First-principles data

Formula & Symmetry & System & Method & Remark & Maximum spin magnetic moment on a single atom [Bohr magnetons] \\
\hline
Br5 Cs2 F1 Re1 & I4mm & (100) surface plane, slab thickness = 11.2 Å & r2SCAN & not the ground state & 1.619 \\
Mn2 S6 Ti1 & C2/m & 2D slab, layer count 1 & r²SCAN+rVV10 & - & 3.061 \\
Al1 Fe2 La1 O6 & Imm2 & (100) surface plane, slab thickness = 5.6 Å & r2SCAN & - & 3.915 \\
Ni1 O2 Pt1 & - & (11-20) slab, ~7 Å thick, indexed on the ordered crystal's axes, outermost Ni replaced by Cr & PBEsol & doubtful: the result may have an error that comes from the set-up or the analysis & 2.233 \\
Cs2 Ni1 P2 S6 & P2$_1$/c & - & r2SCAN & - & 1.454 \\
Mg3 Ni5 O8 & R-3m & - & vdW-DF2 & not the ground state & 1.552 \\
CoPt3 & Pmmm & (110) surface, 4.4 Å film & vdW-DF & - & 2.079 \\
Te6 V1 Zr2 & - & neutral Te vacancy (next to 1 V and 2 Zr) in a sheet, simulation box of 27 atoms & HISS & - & 2.022 \\